{"formula": "Cu2CrSbTe4", "sg": "R-3m", "case": "2 + 2 superlattice", "xc": "LDA", "maximum site-projected spin moment [μ_B]": 3.211}
{"formula": "CrSCl", "case": "sheet, two layers, turned 180°, Cl over Cr", "xc": "LDA", "maximum site-projected spin moment [μ_B]": 2.752}
{"formula": "MnPtS4", "sg": "C2/m", "xc": "LDA", "maximum site-projected spin moment [μ_B]": 2.840}
{"formula": "LaAmI6", "sg": "P-6", "case": "1 + 1 superlattice", "xc": "HSE06", "maximum site-projected spin moment [μ_B]": 6.033}
{"formula": "Rb2MnBr4", "sg": "I4/mmm", "xc": "PBEsol+SOC", "remark": "not the ground state", "maximum site-projected spin moment [μ_B]": 4.395, "magnitude of the largest atomic orbital magnetic moment [μ_B]": 0.008}
{"formula": "CeCuOS", "sg": "P4/nmm", "xc": "PBEsol", "maximum site-projected spin moment [μ_B]": 0.854, "N(E) within ~0.4 eV of E_F [states/eV per atom]": 1.817, "spin polarization near the Fermi level [%]": 73.98}
{"formula": "Ca2VO3", "sg": "P-3m1", "xc": "PBEsol", "remark": "not the ground state", "maximum site-projected spin moment [μ_B]": 2.181}
{"formula": "Li2Au2Ni", "sg": "Pmmn", "case": "2 + 2 superlattice", "xc": "LDA", "remark": "doubtful", "maximum site-projected spin moment [μ_B]": 0.005}
{"formula": "A-type Gd2O3", "xc": "r2SCAN", "maximum site-projected spin moment [μ_B]": 6.752}
{"formula": "NaTbSe2", "sg": "R-3m", "xc": "WC", "maximum site-projected spin moment [μ_B]": 5.875}
{"formula": "Ti4CrWAl2Ga2", "sg": "Pm", "case": "4 + 4 superlattice", "xc": "PBEsol", "remark": "doubtful: differences from other cells or methods may come from unequal k-meshes, smearings or other settings", "maximum site-projected spin moment [μ_B]": 2.707}
{"formula": "VWO4", "sg": "Pmn21", "case": "2 + 2 superlattice", "xc": "HISS", "maximum site-projected spin moment [μ_B]": 1.583}
{"formula": "NpO2F2", "case": "sheet, two layers, parallel, O over F", "xc": "r²SCAN+rVV10", "maximum site-projected spin moment [μ_B]": 1.108, "binding energy per unit area between the two layers [J/m²]": 0.179}